Computed values

1. palladium silicide (No. 189), platinum diffusing interstitially: DFT-r2SCAN QB(Pt, TS) from Bader charge analysis -0.86 e, magnetic moment of Pt at the transition state 0 μB, V_rel (saddle point) 28.3 Å^3, d_min(Pt-Si) at the TS 2.36 Å, d_min(Pt-Pd) at the TS 2.67 Å
2. extra Pt atom in fluorosilicate glass (SiOF) with 7% F, for q = +1, averaged over cells with only the lowest-energy site of each counted: DFT-r2SCAN (remark: the glass is a bond-switching model) atoms-in-molecules (AIM) charge on Pt 0.57 e, total magnetic moment 1 μB
3. Os (P63/mmc), Pt on Os's site at the I2 stacking fault on (0001): DFT-r2SCAN Q_Bader(Pt), site nearest the fault plane -0.47 e, dNN(Pt), site closest to fault plane 2.716 Å, Bader charge of Pt far from the fault -0.47 e, nearest-neighbor distance of Pt far from the fault 2.703 Å, defect relaxation volume away from the fault, in the bulk-like region 1.0 Å^3
4. bare Pt(111), surface Pt atom (bonded to 9 Pt, and to Si of the adsorbate; 0.2 Å above the adsorbate-free surface's top heavy atom; one of 4 alike) beside reacted Si2Cl6 (split into Cl3Si (on Pt), Cl2Si (on Pt) and Cl (on Pt)), coverage 0.94 per nm²: r2SCAN on r2SCAN+rVV10 geometries (remark: other products may be lower) ground-state QTAIM charge of Pt -0.47 e, Bader charge of Pt with the core hole (hole charge included) -0.34 e, range of initial-state Pt 4f7/2 core-level shifts among like atoms (max − min) 0.58 eV